formula & symmetry & case & theory & remark & result \\
\hline
Sc5Sn & Cmcm & (010) surface & r²SCAN & - & r2SCAN E_ads(N2, molecular) -4.49 eV \\
Ba3MoO6 & #14 & spin-restricted & r²SCAN & - & calculated minimum direct band gap 2.66 eV \\
BaSi6N8 & Imm2 & - & HSE & - & calculated band gap Eg 4.52 eV \\
SrCu2Si2 & #139 & - & r²SCAN & - & magnetic moment 0.00 μ_B/atom \\
PtZnGe & F-43m & (111) surface & RPBE & on the Ge side of (111) & dissociative adsorption barrier of gas-phase O2 (RPBE) 0.00 eV \\
BaIn2Sb4 & Pnma & - & the study of doping limits (r2SCAN+rVV10, against HSE06's band edges) & - & n-type doping limit below the conduction band minimum -0.09 eV; p-type doping limit above the VBM -0.36 eV; lesser of the p-type doping limit above EV and the n-type doping limit below EC -0.36 eV \\
Hf3N2 & #12 & - & r²SCAN & - & K0 215 GPa \\
Ag2GeTe2S & #36 & H_i center & r2SCAN+rVV10, against HSE06's band edges & - & depth ΔE of the deepest defect level from the closer of Ec and Ev 0.21 eV; donor CTL below the CB minimum 0.47 eV; defect acceptor level above the valence band edge 0.21 eV; H⁺ interstitial formation energy at the valence band edge 1.10 eV \\
TeSe3O & #1 & (01-2) facet & r2SCAN+rVV10 & may be polar & surface energy γ 0.37 J/m² \\
C4O2S4 & #14 & - & DD-RSH-CAM & - & calculated band gap Eg 4.70 eV \\
InMo7(P2O7)8 & #2 & - & r2SCAN+U & - & average volume per atom 13.1 Å^3/atom \\
PrAuGa3 & I4mm & - & r2SCAN+rVV10 & - & calculated density 9.14 g/cm³; energy relative to the most stable decomposition products -26 meV atom⁻¹; DOS at EF 0.22 per eV per atom \\